Calculated properties

With DFT-PBE, we obtain for BaCaTi2O6 (space group #99) a lattice constant a of 5.533 Å, a lattice constant c of 4.269 Å, a density of 4.691 g/cm³, a mean distance to the nearest neighbour of 2.022 Å, a shortest distance from Ca to its first shell of neighbours of 2.382 Å and a longest distance from Ca to its first shell of neighbours of 2.382 Å.
With DFT-PBE, we obtain for IrCo2 (space group #156) (pressure: 6 GPa) a change in volume of -2.352 %.